## free-standing (0001) film of hexagonal La₂O₃, space group P-3m1, 6 cation layers thick, 3.9 × 3.9 × 6.1 Å indexing cell, p(2×2), bare, 2 Sr_La with 1 V_O per 53 Å² cell, surface-cation-layer dopants
r2SCAN on r2SCAN+rVV10 geometries results
remark: the same calculation in r2SCAN+rVV10 missed its lab check
E_seg (vs. film center, < 0 favorable): -0.144 eV per Sr

## Si, Se_Si–Pt_Si complex, charge 0, spin 1, about C3v symmetry, nucleus: Si with 4 Si at 2.36 Å, 3.81 Å from the atom with the most spin, mean of 6 alike
DFT-HSE06 results
remark: the ground state is unsure; sensitive to the k-mesh; rough, as it's sensitive to the k-mesh; the isotropic part lacks core polarization
isotropic ²⁹Si hyperfine parameter A_iso: -20.4 MHz
²⁹Si dipolar hyperfine coupling T (A∥ = a_iso + 2T): -1.98 MHz

## NiSi₂ (#225), Pt_Si center, chemical potentials bounded by the elemental phases or spontaneous vacancy formation, competing compounds not considered
optB86b-vdW on r2SCAN geometries results
remark: not checked against measurements; may not be converged with the cell's size
solution energy of Pt under Ni-rich conditions, relative to bulk Pt: -1.46 eV
solution energy of Pt under Si-rich conditions, relative to bulk Pt: -0.97 eV

## cubic In₂O₃, N_O center, total spin moment of 0 μB in the +5 charge state and 1 μB in the +4 charge state
HISS results
remark: it has rearranged away from the named sites; an unsure charge correction; the same atoms are lower as another defect; such values missed their lab check
vertical emission energy for radiative electron capture at charge state +5: 1.41 eV

## Zr diffusion along the (101̄1)[12̄10] symmetric tilt grain boundary in hcp Ru
RPBE results
remark: the same calculation in r2SCAN missed its lab check
migration energy of the Zr–vacancy pair on Ru sites along [12̄10]: 1.96 eV
migration energy of the Zr–vacancy pair on Ru sites along [101̄2̄]: 2.78 eV

## CH3F adsorbed on Co/Si-terminated CoSi2(110)
r2SCAN+rVV10//rev-vdW-DF2 results
remark: the same calculation in rev-vdW-DF2 missed its lab check
ΔE_ads (negative for stable adsorption): -0.37 eV
formation energy referenced to gas-phase CH₄, HF and H₂: 0.83 eV

## a-Al₂O₃ on a-In₃GaZn₂O₈, Al on In's site with added H (charge +1; 6.9 Å into the amorphous In3GaZn2O8 from the interface; nearest its centre are O at 1.0 Å, Al at 1.4 Å and H at 1.4 Å) in a stack
PBEsol on HSE06 geometries results
remark: atoms' shifts narrowly missed their lab check; one small model of the interface
initial-state contribution to the defect-induced O 1s binding-energy shift of an atom 2.8 Å from the defect's center: 0.54 eV
initial-state ΔBE(In 3d) due to the defect (avg. of 2 atoms, 2.9 Å from defect center): 0.41 eV
initial-state contribution to the defect-induced O 1s binding-energy shift of an atom 3.0 Å from the defect's center: 0.23 eV
initial-state contribution to the defect-induced Zn 2p binding-energy shift of an atom 3.2 Å from the defect's center: 0.25 eV
initial-state contribution to the defect-induced O 1s binding-energy shift of an atom 3.3 Å from the defect's center: 0.13 eV
initial-state contribution to the defect-induced In 3d binding-energy shift of an atom 3.3 Å from the defect's center: 0.26 eV

## hexagonal La₂O₃(0001), originally bare, after O-to-F substitution of 0.8 O per nm² at 2 F per replaced O, A = 1.20 nm² per surface cell
r2SCAN+rVV10 results
no. of broken back bonds (whole cell): 0